Simulation summary

[MACE-MPA-0 (machine-learned potential)] hexagonal Zn2Sn3O8 (P6_3mc), neutral missing Zn atom (4-fold site), 26-atom supercell, elemental reference states: E_f = 5.15 eV